Computed values

Compound	Symmetry	System	Method	Remark	Ionization potential [eV]
monoclinic copper zirconium sulfide Cu2ZrS3	C2/m, No. 12	(110)-oriented surface, 10.9 Å thick layer	HISS	-	6.42
Bi2S2Se	-	two-dimensional structure	r2SCAN	-	6.64
monoclinic InTaOBr4	C2, No. 5	two-dimensional structure, thickness of 2 layers	TASK	-	6.43
ordered Mg0.25Zn0.75Te	-	(11-20)-oriented film, thickness of about 11 Å, with substitution of the outermost Te by Se	optB88-vdW	-	5.52
monoclinic Mo3S2Se3Te	Cm, No. 8	two-dimensional structure, thickness of 2 layers	r2SCAN+D3(BJ)	doubtful	4.34
orthorhombic strontium dioxide (SrO2)	Cmcm, No. 63	(100)-oriented surface, 7.7 Å thick layer	r2SCAN	-	4.29
orthorhombic ScAgTe2O8	Cmmm, No. 65	(010)-oriented surface, 10.7 Å thick layer	HSE06	-	6.67
rhombohedral Sc2CSe	R3m, No. 160	(11-20)-oriented surface, 5.6 Å thick layer	optB86b-vdW	-	3.86